{"formula": "Zn2MoO4", "sg": "C2/c", "xc": "DFT-HSE06", "ρ_calc [g/cm³]": 5.094, "nearest-neighbor distance averaged over all atoms [angstrom]": 1.853, "cell length a [angstrom]": 7.937, "length of lattice vector b [angstrom]": 11.03, "lattice parameter c [angstrom]": 4.785, "lattice angle β of the conventional cell [°]": 115.2}
{"formula": "AuCo4NiSn2", "sg": "Amm2", "xc": "DFT-PBEsol", "ρ_calc [g/cm³]": 11.37, "nearest-neighbor distance averaged over all atoms [angstrom]": 2.550, "cell length a [angstrom]": 4.253, "length of lattice vector b [angstrom]": 5.519, "lattice parameter c [angstrom]": 9.069, "average of the 12 shortest interatomic distances from the Co site [angstrom]": 2.653}
{"formula": "Nb3Mn2Pd", "sg": "P4/mmm", "xc": "DFT-PBEsol", "ρ_calc [g/cm³]": 9.362, "nearest-neighbor distance averaged over all atoms [angstrom]": 2.637, "cell length a [angstrom]": 2.944, "lattice parameter c [angstrom]": 10.13, "average distance from the Nb site to its first coordination shell [angstrom]": 2.803}
{"formula": "BaCo2H6", "sg": "P6/mmm", "xc": "DFT-r2SCAN", "ρ_calc [g/cm³]": 4.903, "nearest-neighbor distance averaged over all atoms [angstrom]": 1.760, "cell length a [angstrom]": 4.527, "lattice parameter c [angstrom]": 4.985, "average of the 2 shortest interatomic distances from the H site [angstrom]": 1.641}
{"formula": "TaCd", "sg": "Cmme", "xc": "DFT-r2SCAN", "ρ_calc [g/cm³]": 12.70, "nearest-neighbor distance averaged over all atoms [angstrom]": 2.852, "cell length a [angstrom]": 3.514, "length of lattice vector b [angstrom]": 4.589, "lattice parameter c [angstrom]": 9.509, "average of the 12 shortest interatomic distances from the Cd site [angstrom]": 3.087}
{"formula": "Pb3Si4C5", "sg": "P3m1", "xc": "DFT-r2SCAN", "ρ_calc [g/cm³]": 6.510, "nearest-neighbor distance averaged over all atoms [angstrom]": 1.983, "cell length a [angstrom]": 3.196, "lattice parameter c [angstrom]": 22.90, "average distance from the Pb site to its first coordination shell [angstrom]": 2.933}
{"formula": "Mg2Nb3O8", "sg": "C2/m", "xc": "DFT-r2SCAN", "ρ_calc [g/cm³]": 4.952, "nearest-neighbor distance averaged over all atoms [angstrom]": 2.016, "cell length a [angstrom]": 10.87, "length of lattice vector b [angstrom]": 5.999, "lattice parameter c [angstrom]": 5.060, "lattice angle β of the conventional cell [°]": 112.3}
{"formula": "CdPbP2", "sg": "P-4m2", "xc": "DFT-r2SCAN", "ρ_calc [g/cm³]": 5.851, "nearest-neighbor distance averaged over all atoms [angstrom]": 2.582, "cell length a [angstrom]": 4.245, "lattice parameter c [angstrom]": 6.010, "average of the 4 shortest interatomic distances from the Pb site [angstrom]": 2.638}
{"formula": "Ba2PtHgN", "sg": "P4/mmm", "xc": "DFT-r2SCAN", "ρ_calc [g/cm³]": 8.574, "nearest-neighbor distance averaged over all atoms [angstrom]": 2.645, "cell length a [angstrom]": 5.872, "lattice parameter c [angstrom]": 3.845, "average of the 2 shortest interatomic distances from the Pt site [angstrom]": 1.922}
{"formula": "Co4PtFe4", "sg": "I4/mmm", "xc": "DFT-PBEsol", "ρ_calc [g/cm³]": 10.62, "nearest-neighbor distance averaged over all atoms [angstrom]": 2.443, "cell length a [angstrom]": 7.585, "lattice parameter c [angstrom]": 3.556, "average of the 12 shortest interatomic distances from the Fe site [angstrom]": 2.534}
{"formula": "Nb3Cr3Ge2", "sg": "R32", "xc": "DFT-PBEsol", "ρ_calc [g/cm³]": 8.508, "nearest-neighbor distance averaged over all atoms [angstrom]": 2.478, "cell length a [angstrom]": 6.841, "lattice parameter c [angstrom]": 8.378, "average of the 14 shortest interatomic distances from the Nb site [angstrom]": 2.816}
{"formula": "AgNi3Al4", "sg": "P4/mmm", "xc": "DFT-r2SCAN", "ρ_calc [g/cm³]": 6.370, "nearest-neighbor distance averaged over all atoms [angstrom]": 2.499, "cell length a [angstrom]": 5.897, "lattice parameter c [angstrom]": 2.938, "average of the 8 shortest interatomic distances from the Ag site [angstrom]": 2.658}
{"formula": "disodium selenide", "sg": "Pn-3m", "xc": "DFT-PBEsol", "ρ_calc [g/cm³]": 1.716, "nearest-neighbor distance averaged over all atoms [angstrom]": 2.698, "cell length a [angstrom]": 6.231, "average of the 2 shortest interatomic distances from the Na site [angstrom]": 2.698, "measured": "Na2Se (Fm-3m): density = 2.5 g/cm³"}
{"formula": "Mn2Ga3", "sg": "P-3m1", "case": "spins alternating (11-20) planes", "xc": "DFT-PBEsol", "ρ_calc [g/cm³]": 7.279, "nearest-neighbor distance averaged over all atoms [angstrom]": 2.429}
{"formula": "TaPd2Cu", "sg": "Fmmm", "xc": "DFT-r2SCAN", "ρ_calc [g/cm³]": 13.03, "nearest-neighbor distance averaged over all atoms [angstrom]": 2.739, "cell length a [angstrom]": 5.477, "length of lattice vector b [angstrom]": 5.479, "lattice parameter c [angstrom]": 7.767, "average of the 12 shortest interatomic distances from the Ta site [angstrom]": 2.741}
{"formula": "TiSn2Te6", "sg": "R-3", "case": "R3 order with 67% unlike pairs", "xc": "r2SCAN+D3(BJ)", "ρ_calc [g/cm³]": 6.342, "nearest-neighbor distance averaged over all atoms [angstrom]": 2.822, "cell length a [angstrom]": 7.185, "lattice parameter c [angstrom]": 36.93}
{"formula": "Mg2Ga", "sg": "P-62c", "case": "under 4 GPa", "xc": "DFT-PBEsol", "ρ_calc [g/cm³]": 3.581, "volume change [%]": -7.024, "measured": "Mg2Ga (P-62c) at ambient pressure: density = 3.25 g/cm³ (single crystal, X-ray density)"}
{"formula": "Ta2Re2S5Te3", "sg": "P3m1", "xc": "r2SCAN+D3(BJ)", "ρ_calc [g/cm³]": 8.550, "nearest-neighbor distance averaged over all atoms [angstrom]": 2.531, "cell length a [angstrom]": 3.363, "lattice parameter c [angstrom]": 25.33, "average of the 6 shortest interatomic distances from the Ta site [angstrom]": 2.476}
{"formula": "Cd3MnS3Se", "sg": "P4/mmm", "xc": "DFT-r2SCAN", "remark": "not the ground state", "ρ_calc [g/cm³]": 5.747, "nearest-neighbor distance averaged over all atoms [angstrom]": 2.731, "cell length a [angstrom]": 5.478, "lattice parameter c [angstrom]": 5.463, "average of the 6 shortest interatomic distances from the Mn site [angstrom]": 2.736}
{"formula": "cubic SrNbO3", "case": "(001)-plane biaxial strain: -1%", "xc": "DFT-r2SCAN", "ρ_calc [g/cm³]": 5.839, "nearest-neighbor distance averaged over all atoms [angstrom]": 2.171, "shortest O–neighbor distance in the first coordination shell [angstrom]": 1.999, "largest O–ligand distance in the first coordination shell [angstrom]": 2.033, "perpendicular strain ε⊥ along the (001) normal [%]": 0.652}
{"formula": "Co6In5Al", "sg": "Cmmm", "xc": "DFT-r2SCAN", "ρ_calc [g/cm³]": 9.136, "nearest-neighbor distance averaged over all atoms [angstrom]": 2.603, "cell length a [angstrom]": 4.334, "length of lattice vector b [angstrom]": 13.03, "lattice parameter c [angstrom]": 6.147, "average of the 8 shortest interatomic distances from the In site [angstrom]": 2.674}
{"formula": "La2AsBi", "sg": "P4/mmm", "xc": "DFT-r2SCAN", "ρ_calc [g/cm³]": 6.984, "nearest-neighbor distance averaged over all atoms [angstrom]": 3.219, "cell length a [angstrom]": 4.553, "lattice parameter c [angstrom]": 6.443, "average of the 6 shortest interatomic distances from the La site [angstrom]": 3.220}
{"formula": "KNaMnCl6", "sg": "P312", "xc": "DFT-r2SCAN", "ρ_calc [g/cm³]": 2.155, "nearest-neighbor distance averaged over all atoms [angstrom]": 2.432, "cell length a [angstrom]": 6.712, "average of the 6 shortest interatomic distances from the Na site [angstrom]": 2.755}
{"formula": "Ag2CuGeSe2Te2", "sg": "P1", "xc": "DFT-PBEsol", "ρ_calc [g/cm³]": 6.016, "nearest-neighbor distance averaged over all atoms [angstrom]": 2.439, "cell length a [angstrom]": 7.267, "length of lattice vector b [angstrom]": 7.271, "lattice parameter c [angstrom]": 8.562, "average of the 3 shortest interatomic distances from the Cu site [angstrom]": 2.405}
{"formula": "CdHg2S2Se", "sg": "R3m", "xc": "DFT-PBEsol", "ρ_calc [g/cm³]": 6.881, "nearest-neighbor distance averaged over all atoms [angstrom]": 2.557, "cell length a [angstrom]": 4.213, "lattice parameter c [angstrom]": 30.93, "average of the 4 shortest interatomic distances from the Hg site [angstrom]": 2.574}
{"formula": "WNbSi3C5", "sg": "P3m1", "xc": "DFT-r2SCAN", "ρ_calc [g/cm³]": 6.010, "nearest-neighbor distance averaged over all atoms [angstrom]": 1.932, "cell length a [angstrom]": 3.134, "lattice parameter c [angstrom]": 13.68, "average of the 4 shortest interatomic distances from the Nb site [angstrom]": 2.075}
{"formula": "A15 V3Pt", "sg": "Pm-3n", "case": "-1% biaxial strain in the (001) plane", "xc": "DFT-r2SCAN", "ρ_calc [g/cm³]": 10.67, "nearest-neighbor distance averaged over all atoms [angstrom]": 2.444, "shortest Pt–neighbor distance in the first coordination shell [angstrom]": 2.653, "largest Pt–ligand distance in the first coordination shell [angstrom]": 2.682, "perpendicular strain ε⊥ along the (001) normal [%]": 0.649}
{"formula": "Y5Se7", "sg": "C2/m", "xc": "DFT-r2SCAN", "ρ_calc [g/cm³]": 5.303, "nearest-neighbor distance averaged over all atoms [angstrom]": 2.836, "cell length a [angstrom]": 13.37, "length of lattice vector b [angstrom]": 3.964, "lattice parameter c [angstrom]": 12.17, "lattice angle β of the conventional cell [°]": 104.5}
{"formula": "molybdenum trisulphide", "sg": "Pbcn", "xc": "DFT-PBEsol", "ρ_calc [g/cm³]": 3.391, "nearest-neighbor distance averaged over all atoms [angstrom]": 2.157, "cell length a [angstrom]": 8.143, "length of lattice vector b [angstrom]": 11.34, "lattice parameter c [angstrom]": 8.148, "average distance from the S site to its first coordination shell [angstrom]": 2.215}
{"formula": "HfTi3MoTe10", "sg": "P3m1", "xc": "rev-vdW-DF2", "ρ_calc [g/cm³]": 7.045, "nearest-neighbor distance averaged over all atoms [angstrom]": 2.785, "cell length a [angstrom]": 3.750, "lattice parameter c [angstrom]": 32.79, "average of the 3 shortest interatomic distances from the Te site [angstrom]": 2.785}
{"formula": "Pb3Sn2BeTe6", "sg": "C2/m", "xc": "DFT-r2SCAN", "ρ_calc [g/cm³]": 7.052, "nearest-neighbor distance averaged over all atoms [angstrom]": 2.933, "cell length a [angstrom]": 19.68, "length of lattice vector b [angstrom]": 4.537, "lattice parameter c [angstrom]": 9.067, "lattice angle β of the conventional cell [°]": 108.2}
{"formula": "Bi12HfO20", "sg": "I23", "case": "+2.4% biaxial strain in the (001) plane", "xc": "DFT-r2SCAN", "ρ_calc [g/cm³]": 8.906, "nearest-neighbor distance averaged over all atoms [angstrom]": 2.079, "shortest Bi–neighbor distance in the first coordination shell [angstrom]": 2.067, "largest Bi–ligand distance in the first coordination shell [angstrom]": 2.264, "perpendicular strain ε⊥ along the (001) normal [%]": -0.941}